Simulation summary

Calculations on ZrPtSn in Pnma (element: Sn) with PBEsol, harmonic yield a PBEsol frequency of the lowest zone-center optical mode (imaginary given as negative) of 45 1/cm, a GGA-PBEsol frequency of the top Gamma-point phonon excluding the LO shift of 225 1/cm, a lowest cell-doubling zone-boundary phonon frequency from PBEsol (imaginary frequencies given as negative) of 36 1/cm, a PBEsol minimum phonon frequency ω_min (negative if imaginary, otherwise set to 0) of 0 1/cm, an upper edge of the PBEsol phonon spectrum of 229 1/cm and an average phonon wavenumber in GGA-PBEsol of 137 1/cm.